## Au3Hf (space group #59)
r2SCAN+rVV10 results
cohesive energy: 5.05 eV atom⁻¹

## WMnO4 (space group #13)
r²SCAN results
cohesive energy: 6.05 eV atom⁻¹